Calculated properties

## CH3CH2CH on Ni(111)
optB88-vdW//rev-vdW-DF2 results
remark: the same calculation in rev-vdW-DF2 missed its lab check
ΔEf [CH4(g)/H2(g) reference]: 1.89 eV

## dried amorphous SiO2, with strained, exposed Si and 1.4 free OH per nm², PCl3 adsorbed, 1.45 nm² cell
r2SCAN+rVV10 results
remark: one patch of a glass that a learned potential made; the slab has a lower form
minimum Cl(molecule)–H(surface) distance: 2.58 Å
total Bader charge of the adsorbed molecule: 0.02 e

## Bi_6 on Ru(0001)-(2×2)-O (0.25 ML, hcp sites), lowest-energy isomer identified, without surface reaction
r2SCAN+rVV10 results
remark: this method missed its lab check; a larger cell may hold a lower, longer shape; the slab's magnetism may be an artefact
average adatom–adatom binding energy per atom of the cluster, isolated-adatom reference (positive = attractive): -0.48 eV
E_detach (one atom to an isolated adatom): -1.68 eV
Eb = (E_slab + n E_atom − E_cluster/slab)/n: 3.25 eV
fragmentation energy, N → 4 + 2 atoms, both fragments adsorbed: -1.87 eV
fragmentation energy, N → 3 + 3 atoms, both fragments adsorbed: -2.68 eV

## tetragonal (P42/nmc) Hf0.5Zr0.5O2 with Sn on 6.25% of the cation sites and uncompensated vacancies on 3.12% of the O sites, stress-free, one quasi-random Hf15Zr15Sn2O62 cell
r2SCAN+rVV10 results
mean Z* of Sn: 3.20 e
mean Z* of Hf: 5.32 e
mean Z* of Zr: 5.40 e
mean Z* of O: -2.70 e